Task: estimate the r2SCAN+rVV10//rev-vdW-DF2 result for CHNCH* → HCN* + CH* on Al/Co-terminated CoAl(110) (remark: the same calculation in rev-vdW-DF2 missed its lab check; the energy of spin polarization is rev-vdW-DF2's; the slab's lower magnetic state isn't used).
Answer: ETS − EIS, with the adsorbed reactant as initial state 0.46 eV

Q: What does r2SCAN+rVV10 give for MgCp2 adsorbed on hydroxylated monoclinic HfO2(-111), with 2.3 terminal OH, 2.3 bridging OH and 2.3 H2O per nm² (associative (non-dissociative) adsorption at 0.76 nm⁻²) (remark: not checked against measurements; partly dissociated, with a bond stretched by over 18%; a bond of the surface opens)?
A: The Ead (negative values indicate attraction to the surface) is -1.45 eV.

Q: What does HISS give for a-InGaZnO (In:Ga:Zn = 5:1:6) with one O atom replaced by F (on a fourfold-coordinated O site with Zn (2.02, 2.03 Å) and In (2.17, 2.19 Å) neighbors in the defect-free host) (remark: a learned potential made the glass; not checked against measurements; one site in one model)?
A: The O-vacancy filling reaction energy vs. ½F2 (q_empty = 0, q_filled = +1, EF at CBM, favorable below zero) is -5.03 eV and the O-vacancy filling reaction energy vs. ½F2 (q_empty = +2, q_filled = +1, EF at CBM, favorable below zero) is -4.87 eV.

Task: estimate the harmonic transition-state theory on RPBE//rev-vdW-DF2 result for the reaction SiHI3* → SiHI2* + I* on Si-terminated ZrSi2(021) (axes c < a < b) (remark: no saddle, as the path falls straight to the products).
Answer: base-10 logarithm of the per-site reverse rate constant in s⁻¹ at 300 °C and unit coverages -3.5 and log10 of the reaction probability per gas-surface collision at 300 °C -10.3

Task: estimate the r2SCAN meta-GGA result for an O atom (bonded to 2 Ga and 1 Zn; to 2 Ga and 2 Zn without the defect; 3.82 Å from the defect) at interstitial H (charge -1; as H on metal; nearest metals Ga at 1.7 Å, Ga at 1.8 Å, Ga at 3.2 Å, Ga at 3.3 Å and Ga at 3.6 Å) in Ga-Zn-O in the amorphous phase (Ga:Zn at. ratio 2:1) (remark: such values missed their lab check; a learned potential made the glass; usually not the lowest form at this charge; includes a lasting rearrangement of the glass).
Answer: ¹⁷O NMR quadrupolar coupling parameter C_Q 5.55 MHz and asymmetry parameter of the nuclear quadrupole interaction 0.27

Q: What does PBEsol on HSE06 geometries give for a substitutional Y impurity at the Si site (Y_Si) in α-quartz silicon(IV) oxide (+1 charge state, S = 1, near-C1 symmetry) (remark: a lower, rearranged state exists)?
A: The total oxygen spin population is 2.01 electrons, the total silicon spin population is 0.00 electrons and the total yttrium spin population is -0.01 electrons.

Q: What does rev-vdW-DF2//r2SCAN+rVV10 give for bis(acetylacetonato)dicarbonylruthenium adsorbed on a full inhibitor layer of aniline (bound by aniline → C6H6N* + ½ H2; 1.9 per nm²), less one molecule per cell, on bare Ru(0001) surface (slab cell with a surface area of 1.57 nm²) (remark: not checked against measurements)?
A: The molecular ΔE_ads (negative for binding) is -2.50 eV.

Q: What does ωB97M-V/SMD//B3LYP-D4 give for Si–N bond cleavage in Si(NH2)3-NH2 (a silicon nitride cluster model) by OH⁻ with N(CH3)4⁺ in aqueous solution (microsolvated by 3 additional H2O, c(preassociated etchant) = 1 mol/L, associative path) (remark: this method missed its lab check; ωB97M-V's Si-N barriers are far below those from measured etch rates)?
A: The ΔG‡ at 25 °C (maximum rise in G from the reactants or any prior minimum) is 65.9 kJ mol⁻¹ and the log10 of the Eyring rate constant per bond (s⁻¹) at 25 °C and 1 M preassociated etchant is 1.3.